First-principles data

Ta(W) in hexagonal Al5W [P6322, hexagonal] (1 out of 6) was studied in GGA-PBEsol, where its density of states within about 0.4 eV of the Fermi level equals 0.190 states/eV per atom.